Simulation summary

AuCoTi₄ (P4/mmm, tetragonal) by r2SCAN => crystal density 7.891 g/cc, avg. NN distance rNN 2.708 Å, lattice parameter a 2.988 Å, length of lattice vector c 10.55 Å, mean bond length between the Co site and its 8 nearest neighbours 2.591 Å
niobium carbide (Immm, orthorhombic) by r2SCAN => crystal density 7.742 g/cc, avg. NN distance rNN 2.238 Å, lattice parameter a 3.164 Å, length of lattice vector b 3.166 Å, length of lattice vector c 4.493 Å, mean bond length between the C site and its 2 nearest neighbours 2.238 Å; vs expt.: NbC (B1 (rock salt), Fm-3m): density 7.78 g/cm³
Hg₆La₂SiGe (Amm2, orthorhombic) by r2SCAN => crystal density 10.88 g/cc, avg. NN distance rNN 2.792 Å, lattice parameter a 6.409 Å, length of lattice vector b 6.410 Å, length of lattice vector c 11.76 Å, mean first-shell distance at the Hg site 2.808 Å
hcp tungsten by r2SCAN => crystal density 18.74 g/cc, avg. NN distance rNN 2.755 Å, lattice parameter a 2.755 Å, length of lattice vector c 4.956 Å, minimum nearest-neighbour distance for W 2.755 Å; vs expt.: W (bcc, Im-3m): density 19.3 g/cm³ (wire)
AsNO (Cc) by HSE06 => crystal density 3.816 g/cc, avg. NN distance rNN 1.732 Å, lattice parameter a 7.057 Å, length of lattice vector b 7.091 Å, length of lattice vector c 4.935 Å, interaxial angle β in the conventional cell 132.3 degrees
Ag₂MgSiTeSe₃ (Cm, monoclinic), Cm ordering, 50% unlike pairs by r2SCAN => crystal density 4.871 g/cc, avg. NN distance rNN 2.452 Å, lattice parameter a 12.11 Å, length of lattice vector b 8.383 Å, length of lattice vector c 8.498 Å, interaxial angle β in the conventional cell 90.22 degrees
Ni₂PtIrSi₅ (Imm2, orthorhombic) by PBEsol => crystal density 8.475 g/cc, avg. NN distance rNN 2.333 Å, lattice parameter a 3.730 Å, length of lattice vector b 3.796 Å, length of lattice vector c 17.86 Å, mean bond length between the Ir site and its 8 nearest neighbours 2.528 Å
C₁₃H₁₇Br₂N₅O₂Pt (P1̄, triclinic) by rVV10 => crystal density 2.374 g/cc, avg. NN distance rNN 1.210 Å, lattice parameter a 6.870 Å, length of lattice vector b 11.69 Å, length of lattice vector c 12.15 Å, mean first-shell distance at the Br site 2.499 Å
Ru2PtMn (Pmmm) by PBEsol => crystal density 14.28 g/cc, avg. NN distance rNN 2.540 Å, lattice parameter a 2.642 Å, length of lattice vector b 3.717 Å, length of lattice vector c 5.354 Å, mean bond length between the Ru site and its 12 nearest neighbours 2.650 Å
NbAg₂CuS₃Te (Cc, monoclinic) by HSE06 => crystal density 4.593 g/cc, avg. NN distance rNN 2.405 Å, lattice parameter a 14.25 Å, length of lattice vector b 8.651 Å, length of lattice vector c 8.119 Å, interaxial angle β in the conventional cell 120.5 degrees
Pb₃PdPt₂LaCa₂ (Amm2, orthorhombic) by PBEsol => crystal density 10.61 g/cc, avg. NN distance rNN 2.929 Å, lattice parameter a 4.050 Å, length of lattice vector b 13.21 Å, length of lattice vector c 7.822 Å
Pd3Ni4 (Immm) by PBEsol => crystal density 10.68 g/cc, avg. NN distance rNN 2.548 Å, lattice parameter a 2.643 Å, length of lattice vector b 3.541 Å, length of lattice vector c 18.41 Å, mean bond length between the Ni site and its 12 nearest neighbours 2.589 Å
Ir₂CoMn₁₃ (P4/mmm, tetragonal) by PBEsol (remark: doubtful) => crystal density 10.71 g/cc, avg. NN distance rNN 2.477 Å, lattice parameter a 5.052 Å, length of lattice vector c 7.035 Å, mean first-shell distance at the Mn site 2.613 Å
CoMn₄Nb₅ (P4/mmm, tetragonal) by PBEsol => crystal density 8.890 g/cc, avg. NN distance rNN 2.618 Å, lattice parameter a 3.027 Å, length of lattice vector c 15.15 Å, mean bond length between the Nb site and its 8 nearest neighbours 2.622 Å
Mg4SiGeO8 (F-43m), +0.75% biaxial strain in the (001) plane by HSE06 => crystal density 3.957 g/cc, avg. NN distance rNN 1.811 Å, distance from silicon to the closest atom in its first coordination shell 1.674 Å, maximum distance from Si to its first-shell neighbors 1.674 Å, εzz (z normal to the (001) plane) -0.556 %
silver gallium selenide (Pmn2₁, orthorhombic) by PBEsol => crystal density 5.654 g/cc, avg. NN distance rNN 2.418 Å; vs expt.: AgGaSe2 (chalcopyrite, I-42d): density 5.84 g/cm³ (X-ray)
Ni2In3Bi (Fmm2) by PBEsol => crystal density 9.855 g/cc, avg. NN distance rNN 2.731 Å, lattice parameter a 5.421 Å, length of lattice vector b 9.050 Å, length of lattice vector c 9.215 Å, mean bond length between the Ni site and its 10 nearest neighbours 2.751 Å
Al₆In₂Sb₅As₃ (P3m1, trigonal) by r2SCAN => crystal density 4.486 g/cc, avg. NN distance rNN 2.598 Å, lattice parameter a 4.297 Å, length of lattice vector c 28.36 Å, mean bond length between the Sb site and its 4 nearest neighbours 2.678 Å
A15 Nb₃Si, ε_biax = -1.5% in the (001) plane by r2SCAN => crystal density 7.819 g/cc, avg. NN distance rNN 2.575 Å, distance from niobium to the closest atom in its first coordination shell 2.448 Å, maximum distance from Nb to its first-shell neighbors 3.162 Å, εzz (z normal to the (001) plane) 1.546 %; vs expt.: unstrained Nb3Si (Ti3P type, P42/n): density 7.53 g/cm³
C₂H₆Se₆ (P2₁/c, monoclinic) by r2SCAN+D3(BJ) => crystal density 3.208 g/cc, avg. NN distance rNN 1.520 Å, lattice parameter a 8.875 Å, length of lattice vector b 4.117 Å, length of lattice vector c 15.20 Å, interaxial angle β in the conventional cell 110.1 degrees
In₇AuBa₂ (P4̄m2, tetragonal) by r2SCAN => crystal density 7.239 g/cc, avg. NN distance rNN 3.067 Å, lattice parameter a 4.969 Å, length of lattice vector c 11.85 Å, mean bond length between the Au site and its 4 nearest neighbours 2.869 Å
W₃MoSr₆O₁₈ (R3, rhombohedral) by r2SCAN => crystal density 6.393 g/cc, avg. NN distance rNN 2.024 Å, lattice parameter a 9.855 Å, length of lattice vector c 13.54 Å, mean bond length between the Sr site and its 12 nearest neighbours 2.847 Å
Hf₄C₃Se (Cmmm, orthorhombic) by r2SCAN => crystal density 12.16 g/cc, avg. NN distance rNN 2.338 Å, lattice parameter a 6.935 Å, length of lattice vector b 9.682 Å, length of lattice vector c 3.372 Å, mean bond length between the Se site and its 6 nearest neighbours 2.589 Å
Cr₅CuSe₈ (F4̄3m, cubic), ε_biax = +2.4% in the (001) plane by r2SCAN => crystal density 5.452 g/cc, avg. NN distance rNN 2.457 Å, distance from chromium to the closest atom in its first coordination shell 2.452 Å, maximum distance from Cr to its first-shell neighbors 2.573 Å, εzz (z normal to the (001) plane) -3.722 %